| crystal | space group | system | theory | result |
|---|---|---|---|---|
| tetragonal WRu3(100) slab | No. 139 | 3.8 Å film | DFT-PBEsol | calculated band gap 0.00 eV |
| orthorhombic CsRbPtBi2 | No. 63 | - | DFT-HSE06 | density 6.863 g/cm³; mean distance to the nearest neighbour 3.099 Å; lattice constant a 7.751 Å; lattice constant b 14.72 Å; lattice constant c 7.054 Å; mean distance from Cs to its 2 nearest neighbours 3.929 Å |
| La2Te3MoO12 | Pnma | Bi substituting for Te (6-fold site), 1 in 12 | DFT-PBEsol | net spin moment of the cell 1 μB; largest spin moment on one atom 0.243 μB |
| tetragonal SmPtSi | No. 109 | - | PBEsol+U | calculated band gap 0.00 eV |
| tetragonal VIr2Co | No. 123 | neutral Ir vacancy (Vac(Ir)), 32-atom cell, from the pure elements | DFT-r2SCAN | formation energy 3.11 eV |
| rhombohedral AgLaO2 | No. 166 | - | DFT-HSE06 | lattice constant a 3.813 Å; lattice constant c 18.52 Å; density 5.957 g/cm³; mean distance to the nearest neighbour 2.142 Å; mean distance from La to its 6 nearest neighbours 2.435 Å |
| orthorhombic HfTiZr2Co2Si4 | No. 21 | - | DFT-r2SCAN | density of states within about 0.4 eV of the Fermi level 0.569 states/eV per atom; spin polarisation near the Fermi level 26.51 %; shear modulus (Hill average) 54.36 GPa; Young's modulus (Hill average) 145.0 GPa; largest spin moment on one atom 1.361 μB; energy of mixing from HfZrCoSi2 and TiZrCoSi2 in the I-4m2 structure 5.929 meV/atom |
| orthorhombic ordered Ga0.25Al0.75P | No. 38 | neutral P vacancy (V(P)) (next to 4 Al), 32-atom cell | GW (G0W0 from r²SCAN) | calculated widest gap near the Fermi level 1.146 eV; calculated gap between filled and empty levels 0.459 eV |